DFT results

triclinic W<sub>6</sub>GdLa<sub>3</sub>O<sub>23</sub>S (space group #1) by r²SCAN => calculated E<sub>gap</sub> 2.99 eV